Simulation summary

C segregated to the coincidence interface between Ru(0001) and N-terminated wurtzite AlN(000-1) (solute coverage 1 atom per 0.76 nm², 4:3 coincidence cell, 30° rotation, AlN strained 0.5% and 0.5%) was studied in r²SCAN (remark: not checked against measurements; an idealized interface, with no sites tried inside the AlN), where its free surface segregation energy, bulk Ru interstitial site → Ru fracture surface (negative when surface-bound) equals -1.73 eV.
The etch step PF3(g) → F (on 1 Hf) + PF2 (on 2 Hf and 1 O) (PF3 breaking its P-F bond) on m-HfO2(-111), clean surface (periodic surface cell, 1.31 nm² in area) was studied in ωB97M-V//r²SCAN+rVV10 (remark: not checked against measurements), where its energy of reaction, separated reactants to product equals -1.45 eV.
electron-impact ion-pair formation from gas-phase GaCl3(AsH3) giving GaCl2(AsH3)⁺ and Cl⁻ was studied in CCSD(T)//ωB97X-D3(BJ) (remark: not checked against measurements), where its minimum energy thermochemically required for the reaction at 0 K equals 7.54 eV.
YCoGe2 (space group No. 63) (DFT-r2SCAN optimised structure, c_0 < a_0 < b_0) was studied in r²SCAN with spin–orbit coupling, where its (ρ₀λ)_a, constant mean free path equals 11.6 ×10⁻¹⁶ Ω m², its ρλ along the b axis at constant λ equals 37.1 ×10⁻¹⁶ Ω m², its ρ₀λ product along c (constant mean free path approximation) equals 9.39 ×10⁻¹⁶ Ω m² and its resistivity scaling figure of merit ρλ (constant-λ approximation, from orientation-averaged σ) equals 13.7 ×10⁻¹⁶ Ω m².
Within r²SCAN on r²SCAN+rVV10 geometries, a surface O atom (bonded to H and 2 Al, and to Br of the adsorbate; donating 2 H bonds to O; 0.1 Å above the adsorbate-free surface's top heavy atom) beside intact adsorbed BrF3 on hydroxylated α-Al2O3(0001) (15.3 bridging OH/nm²) (surface coverage 0.73 nm⁻²) is found to have a Bader effective charge of oxygen in the ground state of -1.35 e and a q_Bader(O) with the core hole (hole charge included) of -0.91 e.
Within r²SCAN+rVV10//rev-vdW-DF2, splitting of chemisorbed HBr into bromine and hydrogen adatoms on Mo(110) pre-covered by bromine at 6.2 atoms/nm² (slab area 1.12 × 10⁻¹⁴ cm² per cell) (remark: the same calculation in rev-vdW-DF2 missed its lab check on clean surfaces' barriers; the saddle is mainly another motion than the bond's breaking; the clean surface's value is doubtful) is found to have a ΔE_a,app (covered − clean), with gas-phase reference states of 0.05 eV.
Within B3LYP-D4/C-PCM with no outer waters, [Cu(CH4N2O)(H2O)5]²⁺(aq) (octahedral, doublet, ligand bound by 1 carbonyl O; ligand, in any protonation state: urea) is found to have a bond length from Cu to the ligand's carbonyl O of 1.952 Å, a shortest Cu–O(aqua) bond length of 2.023 Å and a maximum Cu–O(water) bond length of 2.369 Å.
the gas-phase dissociation c-C4H7F → C4H6F (SMILES F[C]1CCC1) + H (parent molecule: fluorocyclobutane) was studied in ωB97M-V//ωB97X-D3(BJ) (remark: not checked against measurements), where its bond dissociation energy at 0 K equals 4.21 eV.